formula; symmetry; theory; result
Ag2In2Se3S; C2; PBE; energy of mixing from AgInSe2 and AgInS2 in the I-42d structure 2.119 meV/atom
Hf7ZrC8; P4/mmm; revPBE; density of states within about 0.4 eV of the Fermi level 0.143 states/eV per atom